DFT results

1. periodically repeated stack of (001)-oriented TiO2 and SnO2 layers on a common anatase lattice, alternating layers 2 and 1 cation planes thick, mechanically free: DFT-LDA (remark: not checked against measurements) energy relative to 0.667 anatase TiO2 + 0.333 rutile SnO2 173.6 meV per formula unit